First-principles data

Cs2LiAlCl6 [P-3m1], start: r²SCAN by G0W0@r2SCAN → smallest direct energy gap from single-shot GW with r²SCAN orbitals and eigenvalues 8.10 eV, E$_{g}$,dir − E$_{g}$ (G0W0 on r2SCAN) 0.00 eV